Simulation summary

Sc2Mn4SiGeC2 (space group Amm2) by PET-OMat-S (machine-learned potential) (remark: without LO-TO splitting) => maximum zone-center phonon frequency (no LO-TO splitting) 804 cm⁻¹
PbPdTi (space group F-43m) by DFT-LDA (remark: without LO-TO splitting) => maximum zone-center phonon frequency (no LO-TO splitting) 212 cm⁻¹
NbBiCa2O6 (space group C2/m) by DFT (PBEsol) (remark: without LO-TO splitting) => maximum zone-center phonon frequency (no LO-TO splitting) 728 cm⁻¹
Ag8Ga (space group I4/mmm) by PET-OMat-S (machine-learned potential) (remark: without LO-TO splitting) => maximum zone-center phonon frequency (no LO-TO splitting) 139 cm⁻¹